Simulation summary

The La_Ti defect in monoclinic TiS₃ (titanium trisulfide) in P2₁/m (1 in 8) was studied in SevenNet-l3i5+D3(BJ) (machine-learned potential), where its substitution energy equals -0.61 eV.
S substituting for O in zircon-type ScVO4 in I41/amd (1 in 24) was studied in r2SCAN+rVV10, where its substitution energy equals 4.09 eV.